DFT results

| crystal | space group | system | method | result | measured |
|---|---|---|---|---|---|
| Ti4TaIr | C2/m | (010) surface | r2SCAN meta-GGA | WF 4.39 eV | - |
| Ba3ZnO4 | Pnma | - | HSE06 hybrid DFT | calculated minimum vertical gap between the valence and conduction bands 4.36 eV; D_calc 6.27 g/cm³; energy relative to competing phases 96 meV atom⁻¹ | - |
| ZnGa | Cmcm, orthorhombic | (001) slab | r2SCAN meta-GGA | γ_surf 0.60 J/m^2 | - |
| Ba4Mn3O10 | Cmce | - | r2SCAN meta-GGA | D_calc 6.11 g/cm³; energy relative to competing phases -10 meV atom⁻¹; cohesive energy 5.39 eV atom⁻¹ | - |
| magnesium dihydride (MgH2) | Pbca, orthorhombic | - | r2SCAN meta-GGA | D_calc 1.63 g/cm³; energy relative to competing phases 47 meV atom⁻¹; cohesive energy 2.35 eV atom⁻¹ | MgH2 (P42/mnm): density = 1.45 g/cm³, cohesive energy = 2.27 eV per atom |
| dilithium tungstate-IV | C2/c, monoclinic | - | G0W0 with the Bethe-Salpeter equation (from r2SCAN) | lowest direct exciton energy (G0W0+BSE) 4.53 eV; calculated exciton binding energy Eb accounted for in the optical band gap 1.53 eV | - |
| ZrOsSi | P-62m, hexagonal | - | r2SCAN meta-GGA | magnetic moment per atom 0.00 μB per atom | - |
| gadolinium ferrite (GdFeO3) | Pnma, orthorhombic | - | r2SCAN meta-GGA | shear modulus of elasticity 85 GPa; Young's modulus 221 GPa | - |
| Sc6IrAg5 | Cmmm, orthorhombic | - | r2SCAN meta-GGA | H2O adsorption energy (r2SCAN) -0.99 eV; NH3 adsorption energy (r2SCAN) -1.11 eV; ΔEad(H2O) − ΔEad(NH3) from DFT with r²SCAN 0.116 eV | - |
| Hg5Se4S | R3m | - | r2SCAN+rVV10 | elongation ratio of the Wulff shape 1.01; flatness of the Wulff polyhedron 1; area fraction of the dominant facet family in the Wulff shape 50 %; average surface energy of the equilibrium crystal shape 0.315 J/m^2; energy of formation of a 5 nm nanocrystal -0.146 eV atom⁻¹; Wadell sphericity of the Wulff polyhedron 0.91 | - |
| ZnGa3ON3 | P1, triclinic | - | HSE06 hybrid DFT | calculated minimum vertical gap between the valence and conduction bands 2.61 eV | - |
| Gd(OH)S | Pnma, orthorhombic | - | r2SCAN meta-GGA | D_calc 6.01 g/cm³; energy relative to competing phases 35 meV atom⁻¹; cohesive energy 5.23 eV atom⁻¹ | - |